Computed values

crystal & system & method & remark & quadrupole coupling C_Q of ²H [MHz] & field-gradient asymmetry η \\
\hline
InGaZnO$_4$ (amorphous) & H atom (of a hydroxyl; nearest O at 1.005 and 1.70 Å; its O has Ga at 1.89 Å (which has 4 O), Ga at 1.89 Å (4 O)) at interstitial H (charge +1; as a hydroxyl; nearest metals Ga at 2.4 Å, Zn at 2.6 Å, Ga at 2.6 Å, Ga at 3.1 Å and Zn at 3.1 Å) & HSE06 on r²SCAN geometries & such values missed their lab check, which had only other elements; a learned potential made the glass & 0.183 & 0.11 \\
non-crystalline In–Ga–Zn oxide with [In]:[Ga]:[Zn] = 2:1:1 & H atom (neighbours Ga at 1.67 Å (which has 4 O), Zn at 1.78 Å (3 O); nearest O at 2.58 and 2.62 Å) at an O vacancy holding one H (charge +1; as H on metal; the missing O was bonded to 2 Ga and 1 Zn; nearest metals Ga at 1.9 Å, Zn at 1.9 Å, Ga at 2.4 Å, Ga at 2.4 Å and Ga at 3.4 Å) & LAK on r²SCAN geometries & such values missed their lab check, which had only other elements; a learned potential made the glass & 0.072 & 0.16 \\
non-crystalline In–Ga–Zn oxide with [In]:[Ga]:[Zn] = 2:2:1 & H atom (of a hydroxyl; nearest O at 0.981 and 2.03 Å; its O has Zn at 2.01 Å (which has 4 O), In at 2.14 Å (6 O), In at 2.54 Å (6 O)) at interstitial H (charge -1; as a hydroxyl; nearest metals Zn at 2.5 Å, In at 2.7 Å, Zn at 2.7 Å, In at 3.0 Å and Ga at 3.1 Å) & DFT (r2SCAN) & such values missed their lab check, which had only other elements; a learned potential made the glass; metals trap two of the electrons, and in HSE06 such forms are almost never as stable as charge +1 & 0.248 & 0.04 \\